Simulation summary

zinc blende SiC, nitrogen interstitial, 3C polytype, charge +2, spin 1/2, about C2v symmetry, nucleus: C with 4 Si at 1.84 to 1.90 Å, 3.66 Å from the atom with the most spin, mean of 4 alike by HSE06 -> A_iso(¹³C) 6.92 MHz, dipolar part of the ¹³C hyperfine interaction, (A∥ − A_iso)/2 2.66 MHz, spin-up minus spin-down electron count in the atom's Voronoi cell 0.022 electrons, s-orbital spin population in the atom's PAW sphere 0.001 electrons, integrated p spin density inside the atomic PAW sphere 0.012 electrons